Simulation summary

G0W0 with spin-orbit coupling run on trigonal Y2O2(O2) (P3121) finished: computed bandgap energy = 6.6 eV
r²SCAN run on rhombohedral Cd2In3Sn3O12 (R3) finished: bulk modulus K = 159 GPa
r²SCAN+rVV10 run on InP(110) (F-43m)/PbSe(110) (Fm-3m) junction finished: work of separation W_sep = 0.972 J m⁻², shortest interfacial contact distance = 2.68 Å, interfacial dipole = 0.639 eV
r²SCAN+rVV10 run on Sc5Si3(10-10) (P63/mcm)/Ti2AlN(0001) (P63/mmc) junction, fit 2 finished: work of separation W_sep = 3.95 J m⁻², shortest interfacial contact distance = 2.52 Å, contact potential difference Φ(Sc5Si3) − Φ(Ti2AlN) = -0.262 eV
r²SCAN+rVV10 with HSE06 band edges run on Ta3N5(110) (Cmcm) with a ZnGeN2(010) (Pna21) overlayer finished: valence band lineup (ZnGeN2 measured from Ta3N5) = -0.282 eV, conduction band lineup (ZnGeN2 measured from Ta3N5) = 0.748 eV
r²SCAN+rVV10 run on Os(10-10) (P63/mmc)/Ge(100) (Fd-3m) junction (remark: this method failed a lab check: work of separation) finished: work of separation W_sep = 3.53 J m⁻²
r²SCAN run on Pt3Au on amorphous HfSiO4 (remark: a learned potential made the glass; this method failed a lab check: effective work function on HfO₂) finished: eWF = 5.43 eV
r²SCAN+rVV10 with HSE06 band edges run on CuAlS2(101) (I-42d) with an Au(111) (Fm-3m) overlayer (remark: this method failed a lab check: a barrier's change between two metals on one substrate) finished: n-type SBH = 1.87 eV, p-type SBH = 1.27 eV
HSE06 with spin–orbit coupling run on In0.8125Ga0.1875As0.6875P0.3125–In0.3125Al0.6875As0.9375P0.0625 heterointerface grown on In0.3125Al0.6875As0.9375P0.0625(001) finished: conduction band lineup (In0.3125Al0.6875As0.9375P0.0625 measured from In0.8125Ga0.1875As0.6875P0.3125) = 0.818 eV, valence band lineup (In0.8125Ga0.1875As0.6875P0.3125 measured from In0.3125Al0.6875As0.9375P0.0625) = 0.363 eV, computed bandgap of In0.8125Ga0.1875As0.6875P0.3125 = 0.750 eV, computed bandgap of In0.3125Al0.6875As0.9375P0.0625 = 1.93 eV
r²SCAN+rVV10 with HSE06 band edges run on WSe2 on Mo0.5W0.5Te2 (remark: this method failed a lab check: barrier for holes) finished: valence band lineup (Mo0.5W0.5Te2 measured from WSe2) = 0.283 eV
r²SCAN+rVV10 run on V(100) (Im-3m)/Ge(100) (Fd-3m) junction (remark: this method failed a lab check: work of separation) finished: work of separation W_sep = 3.48 J m⁻²
r²SCAN+rVV10 run on Bi(01-12) (R-3m)/MgTe(10-10) (P63mc) junction (remark: this method failed a lab check: work of separation) finished: work of separation W_sep = 0.346 J m⁻²
r²SCAN+rVV10 with HSE06 band edges run on LaSeF(0001) (P63/mmc) with a SrF2(111) (Fm-3m) overlayer finished: valence band lineup (SrF2 measured from LaSeF) = -5.41 eV, conduction band lineup (SrF2 measured from LaSeF) = 1.21 eV
r²SCAN+rVV10 with HSE06 band edges run on P-3m1 SnS2(0001) on I4/m Ga2Te5(101) finished: valence band lineup (SnS2 measured from Ga2Te5) = -1.61 eV, conduction band lineup (SnS2 measured from Ga2Te5) = -0.820 eV
r²SCAN+rVV10 with HSE06 band edges run on NaI(110) (Fm-3m) with an Al(110) (Fm-3m) overlayer, fit 3 (remark: this method failed a lab check: a barrier's change between two metals on one substrate) finished: n-type SBH = 1.74 eV, p-type SBH = 2.73 eV
r²SCAN+rVV10 run on NaF(100) (Fm-3m)/PbTiO3(100) (P4mm) junction finished: work of separation W_sep = 0.675 J m⁻², shortest interfacial contact distance = 2.08 Å, interfacial dipole = -1.29 eV